| Crystal | System | Method | Remark | Effective migration barrier over 10 Å, measured from the lowest site [eV] |
|---|---|---|---|---|
| an extra Ga atom in amorphous SiO2 of low density | charge +1, mean over cells | HSE06 on r2SCAN geometries | not checked against measurements; the glass is a bond-switching model | 0.39 |